Simulation summary

wz-AlN:Ca,Zr with 16.7% Ca and 16.7% Zr as percentages of all cation sites, (0001) film at -1% biaxial strain, one quasi-random Al32Ca8Zr8N48 cell, single domain by PBEsol (remark: not checked against measurements) → piezoelectric constant e33 1.69 C/m², piezoelectric constant e31 -0.81 C/m², piezoelectric constant e15 -0.42 C/m², piezoelectric constant e31,f of a clamped film -1.72 C/m²